| formula | space group | system | theory | mean lattice thermal conductivity in grains of 50 nm at 300 K by the Boltzmann equation in a learned potential [W/(m K)] |
|---|---|---|---|---|
| Fe3InO6 | Ia-3, No. 206 | temperature: 300, grain: 50 | Boltzmann equation in PET-OMat, on a structure that the potential relaxed and DFT didn't | 3.18 |
| SrAs | P-62m, No. 189 | temperature: 300, grain: 50 | Boltzmann equation in PET-MAD, on a structure that the potential relaxed and DFT didn't | 2.20 |
| Pt2TiO6 | Pbcn, No. 60 | temperature: 300, grain: 50 | Boltzmann equation in PET-MAD, on a structure that the potential relaxed and DFT didn't | 8.84 |
| CuVO2 | R-3m, No. 166 | temperature: 300, grain: 50 | Boltzmann equation in PET-OMat, on a structure that the potential relaxed and DFT didn't | 10.26 |